When GaAs (space group F-43m) doped with 6.9×10²⁰ cm⁻³ Zr occupying 3.12% of the Ga sublattice (periodic dopants in the neutral charge state, lattice vectors of the r2SCAN-relaxed undoped host, spin-orbit effects omitted) is calculated with DFT-r2SCAN (remark: not checked against measurements), the centroid of the lowest majority-spin Zr d-derived conduction-band level above the VBM is 1.24 eV, the lower band edge of the lowest majority-channel Zr d resonance in the conduction band with respect to the VBM is 1.14 eV, the E_top(lowest majority-spin Zr d, CB) − E_VBM is 1.36 eV, the occupied fraction of the lowest Zr d-derived majority-spin level inside the conduction band is 50 % and the Zr contribution to the lowest Zr d level in the conduction band, majority-spin channel is 67 %.